Computed values

formula; space group; case; method; surface formation energy [J m⁻²]
Ni2FeGa (100) surface; Fm-3m; outermost layer a half layer of FeGa, subsurface 2 Ni; r2SCAN; 2.3
Be2C; Fm-3m; (331) surface, ending in Be over C; r2SCAN; 2.1
Sr5Ga6O14 (101) surface; P21/c; outermost layer a half layer of O, subsurface a half layer of O and O; r2SCAN; 1.0
SrCo2GeN (001) surface; Cmcm; outermost layer a half layer of SrGe, subsurface Co; r2SCAN; 1.5
NaNbO2F2 (001) surface; P21/c; outermost layer O, subsurface NaF; r2SCAN; 0.7
CdZnTe2 (010) surface; Cm; outermost layer CdZnTe2, subsurface CdZnTe2; r²SCAN+rVV10; 0.4
SrInAsO (11-20) surface; P63mc; outermost layer SrInAsO, subsurface SrInAsO; r2SCAN; 0.7
Pd4S (001) surface; P-421c; outermost layer a half layer of S, subsurface 2 Pd; r2SCAN; 1.3
CsCdAuS2 (010) surface; Cmme; outermost layer a half layer of Cs, subsurface S; r²SCAN+rVV10; 0.4
HfRh4Zn2Si (001) surface; P4/mmm; outermost layer a half layer of ZnSi, subsurface 2 Rh; r2SCAN; 2.1
LaIrO3; Pnma; (001) surface, ending in 2 O over O; r2SCAN; 1.6
Y2AlGe3 (100) surface; Pnma; outermost layer Ge, subsurface Al; r2SCAN; 0.8
MnIr5; P2/m; (10-1) surface, ending in half a plane of Mn over Ir; r2SCAN; 2.6
α-AgGaO2; R-3m; (11-20) surface, ending in AgGaO2 over AgGaO2; r2SCAN; 1.1
pyrite-type PdSb2 (111) surface; -; outermost layer 3 Sb, subsurface Sb; r2SCAN; 0.9
SrSnP; P4/nmm; (100) surface, ending in half a plane of SrSnP over SrSnP; r²SCAN+rVV10; 0.8
BaCu4S3; Cmcm; (150) surface, ending in half a plane of Cu over BaS3; r2SCAN; 0.4
MnP-type NiSi (100) surface; Pnma; outermost layer Si, subsurface 2 Ni; r2SCAN; 2.4
Mg2AuAl; P63/mmc; (10-11) surface, ending in Mg over MgAl; r2SCAN; 1.0
LaSeF; P63/mmc; (0001) surface, ending in half a plane of LaF over Se; r2SCAN; 0.8
Mg5ZnO6 (10-1) surface; C2/m; outermost layer Mg5ZnO6, subsurface Mg5ZnO6; r2SCAN; 1.0
SrNi2Al9 (20-21) surface; P6/mmm; outermost layer NiAl, subsurface 2 Al; r2SCAN; 1.0
As2S3O12 (001) surface; P21/c; outermost layer O, subsurface 2 O; r²SCAN+rVV10; 0.2
rock salt LaP (110) surface; Fm-3m; outermost layer LaP, subsurface LaP; r²SCAN+rVV10; 1.5
HfZr4TiSi4 (201) surface; P4/m; outermost layer 2 Si, subsurface 2 Zr; r2SCAN; 2.0
GeTe; R-3m; (0001) surface, ending in Te over Ge; r²SCAN+rVV10; 0.1
D019 MoRh3; P63/mmc; (10-10) surface, ending in 2 Rh over MoRh; r2SCAN; 2.6
GaAl3O6 (001) surface; P-1; outermost layer Al2O4, subsurface GaAl; r2SCAN; 0.8
TbRhIn (10-10) surface; P-62m; outermost layer Tb, subsurface Rh; r2SCAN; 1.3
Sc5MgCo4 (101) surface; P4/mmm; outermost layer Co, subsurface Sc and Co; r2SCAN; 1.8
FeCr2Te4; C2/m; (20-1) surface, ending in Te over Cr; r2SCAN; 0.3
Al4Sb3As (210) surface; P-43m; outermost layer a half layer of SbAs, subsurface Al; r²SCAN+rVV10; 1.1